Computed values

Q: What does r2SCAN give for AlSi₂P₅ [Cmc2₁]?
A: The net magnetic moment is 0.0 μB/atom.